Calculated properties

Formula	Space group	System	Theory	WF [eV]
CGaHf3	Cmcm, #63	(010) surface plane	DFT-r2SCAN	4.88
Al2Te2Y7	Imm2, #44	(010) surface plane	DFT-r2SCAN	3.47
C54 Ge2Ti	Fddd, #70	(131) surface plane	DFT-r2SCAN	4.32
GeNiSi	F-43m, #216	(100) surface plane, no spin	RPBE	4.52